{"formula": "isolated slab with 6 metal-atom layers built from bulk ferroelectric Pca21 Hf₀.₅Zr₀.₅O₂ in the (100) orientation", "case": "polar axis: c, ordering: alternate Hf and Zr planes, adsorbate loading per face: 2 NH₃ per 26 Å²", "xc": "one-shot HSE06 on r2SCAN+rVV10 orbitals and geometries", "remark": "not checked against measurements; sensitive to the arrangement of H; the k-mesh can miss a band edge", "electron affinity (from the bulk band edge, polarization's positive face) [eV]": -0.81, "electron affinity (from the bulk band edge, polarization's negative face) [eV]": -0.09}
{"formula": "isolated slab with 5 metal-atom layers built from bulk ferroelectric Pca21 ZrO₂ in the (111) orientation", "case": "polar c direction, ε_∥ = -1.5% (biaxial), each 44 Å² cell carrying 1 extra OH⁻ on its positive surface and 1 extra H⁺ on its negative surface", "xc": "r2SCAN+rVV10", "remark": "not checked against measurements; sensitive to the arrangement of H; the k-mesh can miss a band edge", "electron affinity (from the bulk band edge, polarization's positive face) [eV]": 2.38, "electron affinity (from the bulk band edge, polarization's negative face) [eV]": 2.16}
{"formula": "a free-standing (101) film of 7 cation layers cut from monoclinic (P21/c) HfO2", "case": "bare", "xc": "one-shot HSE06 on r2SCAN+rVV10 orbitals and geometries", "remark": "not checked against measurements; the k-mesh can miss a band edge", "electron affinity (from the bulk band edge, mean of both faces) [eV]": 1.33}